Calculated properties

Al (aluminum) (Fm3̄m, No. 225), brittle cleavage on a (111) plane containing an interstitial oxygen layer, 3.63 O per nm² or 1 per 4 primitive cells of the plane, neutral cell, cut between atomic planes 2.30 Å apart | PBEsol on rescaled r2SCAN geometries (remark: not checked against measurements) | E_seg per O atom (bulk → relaxed cleavage surface, negative values weaken cohesion) -0.94 eV | change in relaxed work of separation ΔW_sep/W_sep,0 relative to the pure crystal -27.7 % | relaxed W_sep (total for the two surfaces) 1.413 J/m^2